Calculated properties

| crystal | case | method | remark | calculated mean energy of the lowest majority-spin impurity band in the gap (above the valence band edge) [eV] | calculated bottom of the lowest majority-spin impurity band in the gap (above the valence band edge) [eV] | calculated top of the lowest majority-spin impurity band in the gap (above the valence band edge) [eV] | filling of the lowest majority-spin impurity band in the gap [%] | share on Mn of the lowest majority-spin impurity band in the gap [%] | share on Mn's neighbors of the lowest majority-spin impurity band in the gap [%] |
|---|---|---|---|---|---|---|---|---|---|
| Si$_3$Ge (P-4m2) doped with manganese to 7.5×10²⁰ cm⁻³ (2.08% of the silicon sites) | chemically ordered alloy, neutral supercell dopants, site coordinated by 2 Si + 2 Ge, host r2SCAN lattice constants, mm2 site symmetry, SOC neglected | HSE06 on r2SCAN geometries | not checked against measurements; another form is close in energy, and other methods may prefer it; its carriers are neither clearly free nor bound; the valence band edge is ill-defined | 0.14 | -0.07 | 0.48 | 94 | 18 | 29 |
| 3C-SiC (space group F-43m) doped with 1.5×10²¹ cm⁻³ Mn occupying 3.12% of the C sites | dopants neutral and periodically arranged, cell fixed at undoped r2SCAN, Wyckoff site symmetry m, no SOC | HSE06 on r2SCAN geometries | not checked against measurements; another form is close in energy, and other methods may prefer it | 0.40 | 0.26 | 0.54 | 100 | 62 | 6 |
| Mn-substituted SiGe (F-43m, 1.56% Mn occupancy on the Ge site, 3.7×10²⁰ cm⁻³) | ordered alloy, neutral dopants in a periodic supercell, undoped r2SCAN lattice parameters, without SOC | LAK on r2SCAN geometries | not checked against measurements; its carriers are neither clearly free nor bound; the valence band edge is ill-defined | 0.08 | -0.05 | 0.58 | 91 | 31 | 24 |